Calculated properties

Fe2GeSi (space group P4/mmm), H in an interstitial position
functional: DFT-r2SCAN
binding energy of one added H atom: -1.68 eV
volume that one added H atom takes up: 6.1 Å³
change of the cell's net moment with one H atom added: 0.85 μB

hexagonal Ge2Sb2Te5 (space group P-3m1)
functional: HSE06+D3
computed least direct gap: 0.26 eV
computed band gap with spin-orbit coupling: 0.00 eV
density: 6.74 g/cm³
energy above competing phases: 5 meV/atom
measured: optical gap = 0.5 eV (hexagonal), density = 6.441 g/cm³ (trigonal, X-ray density)

HgGa4Sb4Te (space group R3m)
functional: DFT-r2SCAN
bulk modulus: 50 GPa

Hf5N4 (space group R-3m), (10-17) surface
functional: DFT-r2SCAN
surface energy: 1.7 J/m2